formula & space group & system & theory & remark & result \\
\hline
GeMoO4 & Cmmm & - & r2SCAN+U & - & V/N 10.4 Å3/atom \\
Mg$_{2}$Ni$_{3}$O$_{6}$ & C2 & - & r2SCAN+U & - & calculated minimum vertical gap between the valence and conduction bands 0.56 eV \\
HfTi$_{2}$O (001) surface & Cmmm & - & r²SCAN & - & surface energy 2.53 J/m^2 \\
LiZrTe$_{2}$ & P$\bar{3}$m1 & - & r2SCAN+D4 & - & ΔE$_{f}$ -1.12 eV atom⁻¹ \\
YTiSbO$_{6}$ & P312 & - & r²SCAN & - & ΔE$_{f}$ -2.84 eV atom⁻¹ \\
TbNiSi$_{2}$ (111) surface & Cmcm & spin-unpolarized & r²SCAN & - & surface energy 1.60 J/m^2 \\
Ti$_{3}$Zn$_{4}$Al$_{5}$ & Pmmm & - & PBEsol & - & magnetic moment 0.00 μB/atom \\
Be$_{4}$Ge$_{3}$O$_{10}$ & Pmn2$_{1}$ & - & r²SCAN & - & magnetic moment 0.00 μB/atom \\
KCoMn$_{2}$O$_{6}$ (001) surface & Cmcm & alternative slab cut & r2SCAN+U & may be polar & surface energy 1.03 J/m^2 \\
ordered Mg$_{0.5}$Zn$_{0.5}$S & P$\bar{4}$m2 & bands: hse06, direction: fastest, kelvin: 300, field: 100, length: 50, alpha: 0.42 & ensemble Monte Carlo (on r2SCAN's valleys corrected by HSE06, with an input set by hand) & with an input chosen by hand & peak drift velocity v$_{p}$ of electrons 1.82 10⁷ cm/s; electric field to reach 90% of the maximum electron drift velocity 86 kV/cm; electric field at peak electron drift velocity 120 kV/cm; relative decrease in electron velocity between the peak-velocity field and twice that field 23 %; electron drift velocity at 100 kV/cm 1.77 10⁷ cm/s; mean electron energy ⟨E⟩ (F = 100 kV/cm) 0.232 eV \\
ScZr$_{5}$CuTe$_{2}$ & Amm2 & - & r2SCAN+rVV10 & - & V/N 21.4 Å3/atom \\
BaB6O10 & P21 & - & r²SCAN & - & V/N 8.4 Å3/atom \\
ZnSi22P6H6 & R-3 & - & r²SCAN & - & V/N 21.0 Å3/atom \\
Ta$_{4}$C$_{3}$P (10$\bar{1}$1) surface & P6$_{3}$/mmc & - & r2SCAN+rVV10 & - & surface energy 2.69 J/m^2 \\
Na$_{2}$SbBr$_{5}$ & P$\bar{1}$ & - & r²SCAN & - & ion-clamped dielectric constant (r²SCAN) 3.82 \\
Bi4Pt4O13 & F-43m & - & r²SCAN & - & mass per unit volume 10.98 g/cm3; formation energy with respect to competing phases 83 meV per atom; atomisation energy per atom 4.18 eV atom⁻¹; DOS at the Fermi level 0.11 per eV per atom \\